Simulation summary

formula  symmetry  case  theory  remark  result
CdZn4Se5  R3m  holes  r2SCAN with spin–orbit coupling  -  maximum S²σ/τ at 600 K 8.9 ×10¹⁰ W/(m K² s); maximum S²σ/τ at 900 K 20 ×10¹⁰ W/(m K² s)
BaMg₅Si₃  Cmcm, orthorhombic  n-type carriers  r2SCAN with spin–orbit coupling  The undoped crystal's own electrons and holes change the coefficient by 10 μV/K or more up to 10¹⁹ per cm³ at 300 K, up to 10²⁰ at 600 K and up to 10²⁰ at 900 K, and the second set's often at heavier doping and lower temperature too. Those values, of which some even have their sign reversed, hang on the overlap, and on giving electrons and holes the same relaxation time. r2SCAN can close a real gap. HSE06 gives these bands a gap of 0.07 eV  maximum PF/τ at 600 K with a Seebeck coefficient of at least 100 μV/K in magnitude 26 ×10¹⁰ W/(m K² s)
51R-silicon carbide  R3m, rhombohedral  n-type carriers  r2SCAN with spin–orbit coupling  -  maximum PF/τ at 300 K with a Seebeck coefficient of at least 100 μV/K in magnitude 4.7 ×10¹⁰ W/(m K² s); maximum PF/τ at 600 K with a Seebeck coefficient of at least 100 μV/K in magnitude 9.8 ×10¹⁰ W/(m K² s)
Ti(CO₃)₂ (titanium(IV) carbonate)  P2₁/c, monoclinic  hole carriers  HSE06 with spin–orbit coupling  -  maximum S²σ/τ at 900 K 29 ×10¹⁰ W/(m K² s)
Zr₂InC MAX phase  -  hole carriers  HSE06 with spin–orbit coupling  -  maximum S²σ/τ at 600 K 0.69 ×10¹⁰ W/(m K² s)
ZnS (zinc sulfide)  P3m1, trigonal  n-type carriers  r2SCAN with spin–orbit coupling  -  maximum S²σ/τ at 300 K 1.6 ×10¹⁰ W/(m K² s); maximum S²σ/τ at 600 K 4.7 ×10¹⁰ W/(m K² s); maximum S²σ/τ at 900 K 8.2 ×10¹⁰ W/(m K² s)
LaPdSb  P63/mmc  holes  r2SCAN with spin–orbit coupling  The undoped crystal's own electrons and holes change the coefficient by 10 μV/K or more up to 10²⁰ per cm³ at 300 K, up to 10²⁰ at 600 K and up to 10²⁰ at 900 K, and the second set's often at heavier doping and lower temperature too. Those values, of which some even have their sign reversed, hang on the overlap, and on giving electrons and holes the same relaxation time  maximum S²σ/τ at 900 K 11 ×10¹⁰ W/(m K² s)
LiYW₂O₈ (lithium yttrium tungstate)  P2/c, monoclinic  hole carriers  r2SCAN with spin–orbit coupling  -  maximum S²σ/τ at 600 K 15 ×10¹⁰ W/(m K² s); maximum S²σ/τ at 900 K 17 ×10¹⁰ W/(m K² s)
Sr₃In₄Pb  Cmcm, orthorhombic  n-type carriers  HSE06 with spin–orbit coupling  -  maximum S²σ/τ at 600 K 2.5 ×10¹⁰ W/(m K² s); maximum S²σ/τ at 900 K 3.1 ×10¹⁰ W/(m K² s)
Ta2NiSe7  C2/m  holes  HSE06 with spin–orbit coupling  -  maximum S²σ/τ at 300 K 2.9 ×10¹⁰ W/(m K² s)
Ba₂YInO₅  Cmc2₁, orthorhombic  hole carriers  r2SCAN with spin–orbit coupling  The holes are so heavy that they may hop rather than move in bands, which the calculation assumes  maximum S²σ/τ at 300 K 5.3 ×10¹⁰ W/(m K² s)
C12H10Br4Hg2N4  P-1  holes  HSE06 with spin–orbit coupling  -  maximum S²σ/τ at 300 K 6.6 ×10¹⁰ W/(m K² s); maximum S²σ/τ at 600 K 11 ×10¹⁰ W/(m K² s); maximum S²σ/τ at 900 K 13 ×10¹⁰ W/(m K² s)
Ba2Ca2Bi2Se  I4/mmm  electrons  r2SCAN with spin–orbit coupling  The undoped crystal's own electrons and holes change the coefficient by 10 μV/K or more up to 10¹⁸ per cm³ at 600 K and up to 10¹⁹ at 900 K, and the second set's often at heavier doping and lower temperature too. Those values hang on the gap, and on giving electrons and holes the same relaxation time. r2SCAN usually makes a gap too narrow. HSE06 gives these bands a gap of 0.45 eV  maximum PF/τ at 600 K with a Seebeck coefficient of at least 100 μV/K in magnitude 7.2 ×10¹⁰ W/(m K² s)
LaZnSn  P63/mmc  holes  HSE06 with spin–orbit coupling  -  maximum S²σ/τ at 900 K 0.11 ×10¹⁰ W/(m K² s)
KAu(SO4)2  C2/c  electrons  HSE06 with spin–orbit coupling  The electrons are so heavy that they may hop rather than move in bands, which the calculation assumes  maximum S²σ/τ at 600 K 15 ×10¹⁰ W/(m K² s)
Na₇Al₃O₈  P-1, triclinic  hole carriers  r2SCAN with spin–orbit coupling  The holes are so heavy that they may hop rather than move in bands, which the calculation assumes  maximum S²σ/τ at 300 K 2.7 ×10¹⁰ W/(m K² s); maximum S²σ/τ at 600 K 2.5 ×10¹⁰ W/(m K² s); maximum S²σ/τ at 900 K 3.0 ×10¹⁰ W/(m K² s)